Computed values

Formula  Symmetry  Theory  Result
Mg₂RuGa  P6₃/mmc  PET-OMAD-S (machine-learned potential)  VRH shear modulus G 38.23 GPa; modulus of elasticity (Hill average) 100.3 GPa; elastic modulus C11 162.4 GPa; elastic modulus C12 95.93 GPa; elastic modulus C13 53.78 GPa; elastic modulus C33 107.5 GPa
Ti₂CuAl₃  P6₃/mmc  PET-OMat-S (machine-learned potential)  VRH shear modulus G 87.38 GPa; modulus of elasticity (Hill average) 210.0 GPa; elastic modulus C11 242.2 GPa; elastic modulus C12 50.97 GPa; elastic modulus C13 58.52 GPa; elastic modulus C33 235.0 GPa
B₂Al₃In₃Sb₄As₄  C2  PET-OMat-S (machine-learned potential)  VRH shear modulus G 29.69 GPa; modulus of elasticity (Hill average) 76.07 GPa; max. Γ phonon freq. (computed cell) 490.2 cm⁻¹; ΔH_mix relative to BAl₃Sb₂As₂ (Cmm2) and BIn₃Sb₂As₂ (Cmm2) 15.68 meV per atom; Poisson's ratio (Hill) 0.281; empirical Vickers hardness estimate 4.484 GPa
In₂Ga₂TeSe₂S  Pm  PET-OMAD-S+D3(BJ) (machine-learned potential)  VRH shear modulus G 18.98 GPa; modulus of elasticity (Hill average) 47.92 GPa; max. Γ phonon freq. (computed cell) 298.5 cm⁻¹; ΔH_mix relative to In₄TeSe₂S (Pm) and Ga₄TeSe₂S (Pm) 16.17 meV per atom; Poisson's ratio (Hill) 0.263